Simulation summary

Crystal  Space group  Functional  Remark  Result
Ca3 O8 Sn2 Sr1  Pm  G0W0+BSE  -  refractive index at 589 nm with excitons 1.984
La1 Zn1  Pm$\bar{3}$m  rev-vdW-DF2  -  elastic constant C44 33.30 GPa; Poisson's ratio (Hill average) 0.276; longitudinal speed of sound in a polycrystal 3.619 km/s; transverse speed of sound in a polycrystal 2.013 km/s; elastic Debye temperature 223.6 K
Ba1 Ca1 In2 Zn2  P$\bar{3}$m1  DFT (r2SCAN)  without LO-TO splitting  top optical phonon 195 cm-1
Mo4 W5  P$\bar{3}$m1  DFT (r2SCAN)  -  lowest optical phonon at the zone centre (negative if imaginary) 120.3 cm⁻¹